First-principles data

With r2SCAN, we obtain for an In atom (bonded to 5 O; 3.52 Å from the defect) at an O vacancy holding two H (charge 0; as two H on metals; the missing O was bonded to 1 In, 1 Ga and 2 Zn; nearest metals Ga at 1.8 Å, Zn at 2.0 Å, In at 2.2 Å, Zn at 2.3 Å and In at 3.6 Å) in a-InGaZnO4 cooled at a rate of 270 × 10¹² K/s (remark: not checked against measurements; a learned potential made the glass; with the core hole its sign may differ) an initial-state In 1s binding-energy shift (relative to its element's mean in the defect-free film) of 0.34 eV and an initial-state In 1s binding-energy shift (relative to the same atom without the defect) of 0.01 eV.